Simulation summary

formula; symmetry; case; functional; remark; result; experimental value
B1 BaSe; -; -; hybrid DFT (HSE06); -; "ε_inf 4.70; refraction index 2.17; refractive index anisotropy (Δn) 0.000; reflectance R (hν < Eg) 0.136; electronic polarizability volume 9.51 Å³ per formula unit"; electronic permittivity = 4.97 (rock-salt), refractive index = 2.268 (B1, at 589 nm)
Sr3LaP3; P213; holes; HSE06 + spin-orbit coupling; -; "peak τ-scaled power factor σS²/τ at room temperature 5.9 ×10¹⁰ W/(m K² s); peak τ-scaled power factor σS²/τ at 600 K 16 ×10¹⁰ W/(m K² s); peak τ-scaled power factor σS²/τ at 900 K 22 ×10¹⁰ W/(m K² s)"; -
NiCrO4; Cmcm; -; r²SCAN+U; -; "percent expansion of the a axis for 1% volume expansion 0.08; percent change in lattice parameter b per 1% change in volume 0.42; Δc/c0 in percent at a ΔV/V0 of 1% 0.50"; -
langasite-type La3Ga5SnO14; -; -; hybrid DFT (HSE06); -; "ε_inf 3.60; refraction index 1.90; refractive index anisotropy (Δn) 0.017; reflectance R (hν < Eg) 0.096; electronic polarizability volume 34.0 Å³ per formula unit"; -
Na2Er2O(BO3)2; P21/c; at 300 K; DFT (r2SCAN); -; "frequency below which phonons contribute 50% of κL in 100 nm grains 53 1/cm; frequency below which phonons contribute 90% of κL in 100 nm grains 201 1/cm"; -
NbSe2Cl2; P-1; evaluated at temperature T = 600 K; r²SCAN+rVV10; -; "median mean free path Λ of thermal energy carriers 26 nm; median phonon group velocity (heat-carrying modes) 2.5 km s⁻¹; median relaxation time of heat-carrying phonons 8.8 ps"; -
MgPdF6; R-3; holes; HSE06 + spin-orbit coupling; The holes are so heavy that they may hop rather than move in bands, which the calculation assumes; "Seebeck coefficient (1e+18 cm⁻³ doping, 300 K) 779 μV K⁻¹; Seebeck coefficient (1e+19 cm⁻³ doping, 300 K) 580 μV K⁻¹; Seebeck coefficient (1e+20 cm⁻³ doping, 300 K) 383 μV K⁻¹; Seebeck coefficient (1e+21 cm⁻³ doping, 300 K) 190 μV K⁻¹"; -
wurtzite-stannite Cu2ZnGeS4; Pmn21; -; DFT (r2SCAN); -; constant-volume specific heat capacity at 298 K 0.457 J/(g K); -